| Crystal | Space group | Case | Method | Remark | Result |
|---|---|---|---|---|---|
| BiSbTe3 | R3m | isolated sheet, 2 monolayers | HSE06@PBE | - | computed VBM–CBM gap 0.69 eV |
| Ag6ZnIn intermetallic | P4/mmm | neutral vacancy on the In sublattice, cell size N_atoms = 32 | PBE | - | density of electronic states g(E) within roughly 0.4 eV on either side of the Fermi level 0.301 states/eV per atom |
| CNNbTi (11-20) surface | R3m | thickness t = 7.7 Å | PBEsol | - | surface energy γ 3.20 J m-2 |
| Ge2STe (0 1 0) surface | Cm | thickness t = 8.1 Å | HSE06@PBE | - | computed VBM–CBM gap 1.47 eV |
| beta-BiI | - | Te atom occupying an I lattice site (site 1 of 2), 8.33% Te-doped | r²SCAN+D3(BJ) | - | lattice parameter a 14.58 Å; b-axis length 4.374 Å; lattice parameter c 10.71 Å; doped-site bond distance d_avg, averaged over the 2 nearest neighbours 2.935 Å; volume change per atom -0.693 % |
| ThPdSn intermetallic | F-43m | (1 1 0)-oriented surface, thickness t = 9.5 Å | r²SCAN | - | mean nearest-neighbor separation 2.806 Å; slab thickness between the outermost nuclei 7.307 Å; minimum interatomic distance 2.756 Å |
| hafnium titanium oxide (HfTiO4) | P21212 | (0 1 0)-oriented surface, thickness t = 7.6 Å | HSE06 | - | computed E_g (direct) 4.160 eV |
| RbLuSe2 | R-3m | neutral Lu vacancy, 28-atom cell, from the pure elements | PBE | - | E_f 8.06 eV |
| zinc-blende CHf (1 1 0) surface | - | thickness t = 7.1 Å | HSE06@PBE | - | ionization potential (IP) 3.73 eV |
| yttrium aluminum nitride (YAl2N3) | Cmc21 | (1 1 0)-oriented surface, thickness t = 5.0 Å | PBEsol | - | conduction band minimum below the vacuum level 1.75 eV |
| As5Ga6Sb | P1 | neutral vacancy on the As sublattice (site 5 of 5), 24-atom cell, chemical potentials of the pure elements | PBEsol | - | E_f 2.80 eV |
| In3P2Sb | P3m1 | - | HSE06 | - | computed occupied-unoccupied gap 0.171 eV |
| niobium arsenide (NbAs2) | C2/m | - | MACE-MPA-0 (machine-learned potential) | - | heat of formation -0.55 eV per atom |
| beta-CoGa (1 1 0) surface | - | thickness t = 16.3 Å | WC | - | density of electronic states g(E) within roughly 0.2 eV on either side of the Fermi level 0.612 states/eV per atom |
| Ge3N8Si3 | Cc | Ga atom occupying a Ge lattice site (site 1 of 3), 1 out of 6 | PBEsol+D3(BJ) | doubtful | net spin magnetization integrated over the cell 0.469 μ_B; highest spin moment of any atom 0.045 μ_B |
| nickel boride (Ni2B) | I4/mcm | P atom occupying a B lattice site, 1 out of 8 | PBEsol | - | density of electronic states g(E) within roughly 0.4 eV on either side of the Fermi level 0.565 states/eV per atom |